Computed values

| Formula | Case | Method | Remark | Position of the band's lowest-lying mode in the harmonic approximation [cm-1] | max. harmonic freq. in the band [cm-1] | Harmonic vibrational wavenumber for light polarised along the surface normal [cm-1] | Harmonic wavenumber ν̃ probed by an in-plane electric field [cm-1] |
|---|---|---|---|---|---|---|---|
| α-cristobalite SiO2(101) with 4.9 single silanols per nm² | band of the bend of OH bonded to Hf and Si (mixed with the Si-O stretch of OH bonded to Si; bend of OH bonded to Si; the higher in wavenumber of 2 such; 2 modes per cell) at the reacting site before the step Hf-O-H* + TiCl4 → Hf-O-TiCl3* + HCl (earlier: HfCl4 binds at O-H and loses Cl as HCl, then H2O replaces the grafted group's Cl with OH, releasing HCl (three times)), 1.6 nm² cell | r2SCAN+rVV10 | such values missed their lab check in r2SCAN+rVV10 | 997 | 1016 | 998 | 1004 |